Calculated properties

When AlCu2BSe4 (space group I-4) is calculated with phonons at Γ and the response to a field (r2SCAN+rVV10), the AMSET input static dielectric constant ε_0 is 9.4 and the effective energy of the polar optical phonons is 43 meV.
We ran PBEsol, with the gap widened to HSE06's on osarsite (OsAsS) (space group P21/c) and found that its optical dielectric constant ε_∞ with the gap opened to match HSE06 is 14.9 and its static dielectric constant with the band gap corrected to the HSE06 value is 22.2.
We ran r²SCAN on PbAu3O6 (space group R-3) and found that its calculated electronic band gap is 0.2 eV.
When Mg5O2(AsO4)2 (space group P-1) is calculated with r2SCAN+U, the calculated electronic band gap is 3.6 eV.
We ran r²SCAN on the (110) SnRh2Mg surface (space group Fm-3m) and found that its electron work function is 4.5 eV.
When NbSr2N3 (space group C2/c) is calculated with r²SCAN, the ε_∞ (r2SCAN) is 5.59.
When Zn2CdMgS4 (space group I-42m) is calculated with r2SCAN+rVV10, the ΔE_f is -1.1 eV/atom.
When CaCo2Si3 (space group I4/mmm) is calculated with r²SCAN (remark: the magnetic order is undecided), the maximum local magnetic moment is 0.17 Bohr magnetons, the magnetization is 0.02 T, the magnitude of the spin polarization at the Fermi level is 2 % and the energy change from FM to the most stable non-FM ordering is 1 meV per magnetic atom.
When BiNd3O4Cl4 (space group Pmm2) is calculated with HSE (remark: 4f levels left out), the calculated electronic band gap is 5.0 eV.
We ran r²SCAN on the (112) PtSiSb surface (space group Pbca) and found that its surface energy γ is 1.2 J/m2.
We ran HSE on CdMgO2 (space group Pmc21) (remark: without LO-TO splitting) and found that its highest Γ-point phonon frequency is 552 cm-1.
When the (101) SnBeCu2S4 surface (space group I-4) is calculated with r²SCAN, the surface energy γ is 0.5 J/m2.
When SrGeSe2 (space group P21/c) is calculated with r²SCAN, the mass density is 4.63 g/cm3, the decomposition energy (negative if stable) is 44 meV/atom and the atomization energy per atom is 3.96 eV/atom.
We ran r2SCAN with the coupling to phonons on α-Cr2Ti and found that its r2SCAN electronic specific heat coefficient γ, including any spin-orbit correction is 4.04 mJ/(mol K²).
We ran r2SCAN+rVV10 on P2Se3 (diphosphorus triselenide) (space group P21/c) and found that its modulus of elasticity in shear is 12 GPa and its modulus of elasticity in tension is 31 GPa.
When Th2AsI2 (space group R-3m) is calculated with rev-vdW-DF2, the atomic volume is 34 Å^3/atom.
When GaSc7Y8 (space group P-6m2) is calculated with r²SCAN (remark: the magnetic order is undecided), the maximum local magnetic moment is 0.63 Bohr magnetons, the magnetization is 0.14 T and the magnitude of the spin polarization at the Fermi level is 27 %.
When the (100) BaRb2O2 surface (space group P21/c) is calculated with r²SCAN, the surface energy γ is 0.3 J/m2.
When InPtGe (space group F-43m) is calculated with r2SCAN+rVV10, the atomic volume is 20 Å^3/atom.
When CaPo (calcium polonide) (space group Fm-3m) is calculated with DD-r2SCANH with spin-orbit coupling, the minimum direct energy gap less the fundamental gap with the dielectric-dependent hybrid DD-r²SCANH is 0.55 eV.
When AgBTeS (space group Cc) is calculated with HSE, the lattice contribution to the thermal conductivity at 300 K, maximum over all directions (Boltzmann transport, HSE06) is 1.26 W/mK.
When K2SnB2O6 (space group R-3m) is calculated with HSE, the calculated E_g^dir is 4.31 eV.
We ran r²SCAN on the (110) Zn11Mn3 surface (space group Cmmm) and found that its surface energy γ is 1.4 J/m2.
We ran G0W0 from r2SCAN on defect chalcopyrite CdAl2Te4 (space group I-4) (start: r²SCAN) and found that its minimum direct G0W0 band gap (r2SCAN starting point) is 3.08 eV and its minimum direct gap minus fundamental gap from G0W0 on top of r2SCAN is 0.00 eV.